DFT results

lithium peroxide (LiO) in P4_2/mnm, pressurized to 6 GPa; r²SCAN (remark: doubtful: two programs disagree under PBEsol); min. optical phonon freq. at Γ (imag. as negative) 49.75 cm⁻¹
Tl2CaF4 in I4/mmm; PBEsol; min. optical phonon freq. at Γ (imag. as negative) -47.91 cm⁻¹; mean electronic dielectric constant ε_∞ 3.240; long-wavelength refractive index n_∞ averaged over polarisation directions 1.800; extraordinary minus ordinary refractive index 0.042
IrNiIn4 in P4/mmm, on the lattice of IrNiSn4; PET-OMat-S (machine-learned potential); min. optical phonon freq. at Γ (imag. as negative) 76.38 cm⁻¹
La3MnSb in P4mm; PBEsol; min. optical phonon freq. at Γ (imag. as negative) -111.5 cm⁻¹
Mg2YSi2 in P4/mmm; PET-OMAD-S (machine-learned potential); min. optical phonon freq. at Γ (imag. as negative) 137.9 cm⁻¹
CaMnCr4Se8 in F-43m, +1% [111] uniaxial strain, lateral dimensions fixed; r²SCAN; min. optical phonon freq. at Γ (imag. as negative) 82.23 cm⁻¹
CaLaIrCu in P3m1; PBEsol; min. optical phonon freq. at Γ (imag. as negative) 72.45 cm⁻¹; phonon-induced electrical resistivity parallel to the basal plane at 300 K 64.31 micro-ohm cm; c-axis electron-phonon resistivity at 300 K 13.10 micro-ohm cm; electron-phonon mass enhancement parameter λ 0.359; average distance an electron travels between collisions at 300 K 6.417 nm
ScAl2CNO in R-3m, uniaxial strain ε = -3% along [11-20]; PBEsol; min. optical phonon freq. at Γ (imag. as negative) 107.6 cm⁻¹
WMo2S4Te2 in Cm, uniaxial strain ε = -1% along [010]; r²SCAN+D3(BJ); min. optical phonon freq. at Γ (imag. as negative) 90.74 cm⁻¹
Li2InGaO4 in I-4, pressurized to 6 GPa; r²SCAN; min. optical phonon freq. at Γ (imag. as negative) 150.0 cm⁻¹
Ge5SSe3Te in R3m, pressurized to 1.5 GPa; r²SCAN; min. optical phonon freq. at Γ (imag. as negative) 40.36 cm⁻¹
K2PbI4 in C2/m, on the lattice of Rb2PbI4; r²SCAN; min. optical phonon freq. at Γ (imag. as negative) 32.19 cm⁻¹
W3VSi4 in Pmmm; PET-OMat-S (machine-learned potential); min. optical phonon freq. at Γ (imag. as negative) -155.3 cm⁻¹
Ge2Sn7C in R3m; PET-OMat-S (machine-learned potential); min. optical phonon freq. at Γ (imag. as negative) 26.33 cm⁻¹
CuAlSSe in I2_12_12_1; PBEsol; min. optical phonon freq. at Γ (imag. as negative) 62.77 cm⁻¹; κ_l,avg (300 K) 6.037 W/(m·K); isotropic average of the lattice thermal conductivity tensor at 300 K in the absence of isotopic disorder 6.093 W/(m·K)
Pb3SnS4 in R-3m, pressurized to 4 GPa; LDA; min. optical phonon freq. at Γ (imag. as negative) 48.84 cm⁻¹